Simulation summary

Crystal	Symmetry	Theory	Result
HfNF	Imma	r2SCAN	energy given off on taking up solid Cu 0.00 eV per Cu atom; mass that the first step takes up as Cu 0.0 %
RuO$_2$(100)/Ca$_3$WO$_6$(010) junction	-	r2SCAN+rVV10	shortest distance across 1.89 Å; interface dipole 1.30 eV
Fm-3m KF(100) on P63/m Si3N4(10-10)	-	r2SCAN+rVV10 with HSE06 band edges	valence offset (film less substrate) -3.81 eV; conduction offset (film less substrate) -1.20 eV
LiGa2VN4	Pmn21	PBEsol	bulk modulus 139 GPa